compound & symmetry & system & functional & energy of formation [eV per atom] \\
\hline
C$_5$NbW$_4$ & I4/mmm, tetragonal & - & PBE & 0.1 \\
LiSc & P4/nmm, tetragonal & P4/nmm ordered phase, 17% dissimilar pairs & r²SCAN+D3(BJ) & 0.1 \\
GeIrPd & P4/nmm, tetragonal & - & SCAN & -0.3 \\
MgMnO$_8$W$_2$ & C2/m, monoclinic & - & PBE+U & -2.3 \\